Simulation summary

[ωB97X-D3(BJ)] gaseous Sc(OEt)3, name: triethoxoscandium: Hirshfeld charge of the scandium atom = 0.81 e, net Hirshfeld charge of each ethoxy ligand = -0.27 e